First-principles data

Task: estimate the PET-OMat-S (machine-learned potential) result for BaCaCu8P4 (C2/m) (+1.5% biaxial strain parallel to (100), zero out-of-plane strain).
Answer: total energy per atom referenced to zero strain 3.612 meV per atom and ⟨σ∥⟩ (tension positive) 2.270 GPa

Q: What does SevenNet-0+D3(BJ) (machine-learned potential) give for C4H20Cl6Ir2O6 (P-1) (-1.6% biaxial strain in the (001) plane)?
A: The total energy per atom referenced to zero strain is 0.476 meV per atom and the ⟨σ∥⟩ (tension positive) is -0.419 GPa.

Q: What does DFT-PBEsol give for Mg4SiGeO8 (F-43m) ((001) plane strained biaxially by +0.75%)?
A: The total energy per atom referenced to zero strain is 0.963 meV per atom and the ⟨σ∥⟩ (tension positive) is 2.379 GPa.

Task: estimate the DFT-PBEsol result for LaYO3 (Imma) ((100) plane strained biaxially by -1%).
Answer: total energy per atom referenced to zero strain 2.806 meV per atom and ⟨σ∥⟩ (tension positive) -2.825 GPa

Q: What does DFT-r2SCAN give for Ga3Al2AsNP3 (C2221) (+1% biaxial strain in the (001) plane)?
A: The total energy per atom referenced to zero strain is 1.875 meV per atom and the ⟨σ∥⟩ (tension positive) is 1.550 GPa.

Task: estimate the DFT-r2SCAN result for TaNO (C2/m) (+1.6% biaxial strain in the (100) plane, other dimensions held).
Answer: total energy per atom referenced to zero strain 11.14 meV per atom and ⟨σ∥⟩ (tension positive) 8.362 GPa

Task: estimate the PET-OMat-S (machine-learned potential) result for Fe3Se4 (C2/m) (-3% uniaxial strain along [100]).
Answer: total energy per atom referenced to zero strain 3.598 meV per atom and uniaxial stress (tension positive) -2.192 GPa

Q: What does EAM (force field) give for MoNi3 (Pmmn) (+2.4% biaxial strain parallel to (001), zero out-of-plane strain) (remark: doubtful: it relaxed to a cell whose proportions differ from the given one's by over 8%)?
A: The total energy per atom referenced to zero strain is 15.50 meV per atom and the ⟨σ∥⟩ (tension positive) is 8.023 GPa.

Q: What does DFT-PBEsol give for BaSbAs (P21/m) (+1% uniaxial strain along [001])?
A: The total energy per atom referenced to zero strain is 0.423 meV per atom and the uniaxial stress (tension positive) is 0.462 GPa.

Q: What does DFT-PBEsol give for Pb5S2Se2Te (C2/m) (uniaxial [010] strain of -2.25%, laterally clamped)?
A: The total energy per atom referenced to zero strain is 6.683 meV per atom and the uniaxial stress (tension positive) is -3.465 GPa.

Task: estimate the rMS-RPBEl result for PbSnO3 (I4/mcm) ((001) plane strained biaxially by +0.75%).
Answer: total energy per atom referenced to zero strain 0.857 meV per atom and ⟨σ∥⟩ (tension positive) 1.792 GPa

Q: What does EAM (force field) give for Co2Ni3Pd3 (P2/m) (+2% uniaxial strain along [010], other dimensions held)?
A: The total energy per atom referenced to zero strain is 3.587 meV per atom and the uniaxial stress (tension positive) is 4.386 GPa.

Q: What does SevenNet-0 (machine-learned potential) give for Mn4FeNi3 (Pmmm) (uniaxial [010] strain of +2%, laterally clamped)?
A: The total energy per atom referenced to zero strain is 3.393 meV per atom and the uniaxial stress (tension positive) is 4.391 GPa.

Q: What does MACE-MPA-0 (machine-learned potential) give for BaPtCdGa2 (I-4m2) (uniaxial strain ε = -0.75% along [110])?
A: The total energy per atom referenced to zero strain is 0.185 meV per atom and the uniaxial stress (tension positive) is -0.344 GPa.

Q: What does DFT-HSE06 give for Fe3B (I-42m) ((100) plane strained biaxially by -2.4%) (remark: doubtful)?
A: The total energy per atom referenced to zero strain is 7.938 meV per atom and the ⟨σ∥⟩ (tension positive) is -5.332 GPa.

Q: What does MACE-MPA-0 (machine-learned potential) give for RbSeO2F (P2_1/m) ((001) plane strained biaxially by +1.6%)?
A: The total energy per atom referenced to zero strain is 1.252 meV per atom and the ⟨σ∥⟩ (tension positive) is 0.527 GPa.

Q: What does DFT-PBEsol give for In6S7 (P21/m) (-0.75% biaxial strain in the (001) plane)?
A: The total energy per atom referenced to zero strain is 0.721 meV per atom and the ⟨σ∥⟩ (tension positive) is -0.651 GPa.

Q: What does SevenNet-l3i5 (machine-learned potential) give for VMo2S4 (C2/m) (+2.4% uniaxial strain along [001], other dimensions held)?
A: The total energy per atom referenced to zero strain is 4.884 meV per atom and the uniaxial stress (tension positive) is 3.887 GPa.

Q: What does MACE-MPA-0 (machine-learned potential) give for TiNiSi-type TiPtGe (sheared by +3% between the [001] and [100] axes)?
A: The total energy per atom referenced to zero strain is 3.608 meV per atom and the stress in shear is 2.412 GPa.

Task: estimate the DFT-PBEsol result for Cd7Se3Te4 (R3m) (sheared by +2.4% between the [1-100] and [0001] axes).
Answer: total energy per atom referenced to zero strain 0.715 meV per atom and stress in shear 0.303 GPa

Task: estimate the MACE-MPA-0 (machine-learned potential) result for W2Ta3Ni (P4/mmm) (+2.25% shear strain between [001] and [100]).
Answer: total energy per atom referenced to zero strain 1.771 meV per atom and stress in shear 1.556 GPa

Q: What does SevenNet-l3i5 (machine-learned potential) give for ScTe2 (Immm) (uniaxial [010] strain of +1.5%, laterally clamped)?
A: The total energy per atom referenced to zero strain is 2.155 meV per atom and the uniaxial stress (tension positive) is 1.633 GPa.

Q: What does DFT-PBEsol give for Pb3SnSe3Te (Amm2) (-3% biaxial strain in the (001) plane)?
A: The total energy per atom referenced to zero strain is 17.62 meV per atom and the ⟨σ∥⟩ (tension positive) is -3.241 GPa.

Task: estimate the PET-OMat-S (machine-learned potential) result for WNi7 (P-6m2) (uniaxial strain ε = +1.5% along [1-100]).
Answer: total energy per atom referenced to zero strain 1.939 meV per atom and uniaxial stress (tension positive) 3.654 GPa